Calculated properties

formula & symmetry & system & method & result \\
\hline
Rh2BaGeP & I4mm, #107 & - & r²SCAN+rVV10 & DOS within ~0.2 eV of EF 0.380 states/eV per atom \\
Zr3HfCN3 & Pm-3m, #221 & - & r²SCAN+rVV10 & DOS within ~0.2 eV of EF 0.276 states/eV per atom \\
Ti3O & Cmmm, #65 & - & PBEsol & DOS within ~0.2 eV of EF 0.503 states/eV per atom; average electron speed at the Fermi level 3.167 10⁵ m/s; free-carrier plasma energy averaged over all directions 3.580 eV; (ρλ)_avg over directions 14.19 10⁻¹⁶ Ω m² \\
NbZrSr2O6 & Pm, #6 & same cell size and shape as Sr2ZrTiO6 & vdW-DF3-opt2 & DOS within ~0.2 eV of EF 0.326 states/eV per atom \\
V2W & I4/mmm & on the lattice of Nb2W & PBEsol & DOS within ~0.2 eV of EF 1.466 states/eV per atom; average electron speed at the Fermi level 3.077 10⁵ m/s; free-carrier plasma energy averaged over all directions 5.279 eV; in-plane Drude plasma frequency 5.716 eV; free-carrier plasma energy in the c direction 4.273 eV; (ρλ)_avg over directions 6.665 10⁻¹⁶ Ω m² \\
TaHf & Fd-3m, #227 & same cell size and shape as HfW & HISS & DOS within ~0.2 eV of EF 1.121 states/eV per atom; average electron speed at the Fermi level 4.740 10⁵ m/s \\
Ti2B & R-3m, #166 & - & PBEsol+SOC & DOS within ~0.2 eV of EF 0.918 states/eV per atom \\
ZnCu2Ir & I4/mmm, #139 & same cell size and shape as IrRh2Zn & TM & DOS within ~0.2 eV of EF 0.635 states/eV per atom; average electron speed at the Fermi level 3.840 10⁵ m/s \\